Calculated properties

single Na atom on freestanding pristine monolayer 1H-TaS2 was studied in rev-vdW-DF2 (remark: not checked against measurements), where its ΔE‡ for passage through the sheet, relative to the landing site equals 5.85 eV. a single Pd adatom on freestanding graphene with one C vacancy, lattice expanded 4% in both in-plane directions was studied in RPBE on r2SCAN+rVV10 geometries (remark: not checked against measurements; the saddle is unconfirmed; leaving the opening costs more), where its ΔE‡ for passage through the sheet, relative to the landing site equals 2.02 eV. one K atom adsorbed on free-standing monolayer h-BN perforated by a six-atom (one-ring) hole was studied in HSE06+rVV10 on r2SCAN+rVV10 geometries (remark: not checked against measurements; the saddle is unconfirmed; leaving the opening costs more), where its ΔE‡ for passage through the sheet, relative to the landing site equals 0.00 eV. Within rev-vdW-DF2 on r2SCAN+rVV10 geometries, single Co atom on freestanding pristine monolayer 1H-WSe2 (remark: not checked against measurements) is found to have a ΔE‡ for passage through the sheet, relative to the landing site of 0.83 eV.